Q: What does r2SCAN+rVV10 give for manganese at the coincidence interface joining Rh(111) to a graphene bilayer (lowest-energy site, 1 solute per 0.81 nm² of interface area, 13:16 surface unit-cell matching, 13.9° relative rotation, graphene strains -1.6% and -1.6%) (remark: an idealized interface, with no sites tried inside the graphene)?
A: The shortest Mn-Rh distance from the solute is 2.63 Å, the Bader charge of the Mn solute is 0.93 e, the Hirshfeld magnetic moment of the Mn solute is 3.59 μB and the Voronoi volume of the Mn solute is 13.3 Å³.